crystal; symmetry; case; theory; remark; result; measured
BaZrSn2O7; Imma; -; rigid-ion Morse (force field); without LO-TO splitting; highest zone-center phonon 1100 cm-1; -
La2FeSiO6; P4/mmm; -; GGA-PBEsol; -; "density 6.995 g/cm³; mean distance to the nearest neighbour 1.974 Å; lattice constant a 3.741 Å; lattice constant c 7.763 Å; mean distance from the Fe site to its 4 nearest neighbours 1.871 Å"; -
InGa2P3; P3m1; -1% axial strain in the [0001] direction; PBE+D3; -; "energy relative to the unstrained cell 1.187 meV/atom; uniaxial stress, positive in tension -1.370 GPa"; -
GaAl3P3As; R3m; +1.2% axial strain in the [0001] direction; LDA; -; "hole mass (harmonic mean over directions) 0.290 m_e; energy relative to the unstrained cell 1.337 meV/atom; uniaxial stress, positive in tension 1.786 GPa"; -
Sr2ZrSnO6; P4mm; -; GGA-PBEsol; -; formation energy -2.83 eV/atom; -
BaAg2Ga; R-3m; biaxially strained by +0.5% in the (0001) plane; LDA; -; density of states within about 0.2 eV of the Fermi level 0.547 states/eV per atom; -
ordered NbAs0.5P0.5; Imm2; biaxially strained by -1% in the (001) plane; PET-OMAD-S (machine-learned potential); -; volume 16.2 Å³/atom; -
BaFCl; F-43m; at a pressure of 4 GPa; SevenNet-0+D3(BJ) (machine-learned potential); -; lowest optical phonon at the zone centre (negative if imaginary) 129.8 cm⁻¹; -
Cd2HgS2Se; P3m1; at a pressure of 1.5 GPa; HSE06@PBE; -; computed band gap 1.00 eV; -
tetragonal CrB; -; [110], [001] shear strain component = +4.5%; SCAN; -; computed band gap 0.00 eV; unstrained CrB (orthorhombic, Bf type, Cmcm): band gap = 0 eV (metallic, no gap)
TiBrCl; P4/nmm; -; GGA-PBE; -; formation energy -1.04 eV/atom; -
CuFeSeTe; Pmm2; fixed MnFeSeTe cell; r²SCAN+rVV10; -; magnetic moment 0.90 μB/atom; -
Ge11Si; Cm; -; GFN1-xTB (tight binding); -; lowest optical phonon at the zone centre (negative if imaginary) 48.23 cm⁻¹; -
YScInN3; C2/m; [010], [001] shear strain component = +2.25%; r²SCAN; -; "energy relative to the unstrained cell 2.751 meV/atom; shear stress 3.018 GPa"; -
Ru2IrNiSi8; R3m; at a pressure of 15 GPa; vdW-DF-cx; -; density of states within about 0.4 eV of the Fermi level 0.340 states/eV per atom; -
W2Rh3Co3; Amm2; -; GGA-PBEsol; -; "lattice constant a 4.210 Å; lattice constant b 5.295 Å; lattice constant c 9.087 Å; density 13.99 g/cm³; mean distance to the nearest neighbour 2.553 Å"; -